First-principles data

When trigonal Ga2SeS (space group No. 156) (+1.5% axial strain along [1-100] at fixed cross-section) is calculated with HSE06+D3(BJ), the calculated smallest direct gap is 2.039 eV, the E_strained − E_unstrained is 1.773 meV/atom and the σ (uniaxial, tension positive) is 1.690 GPa.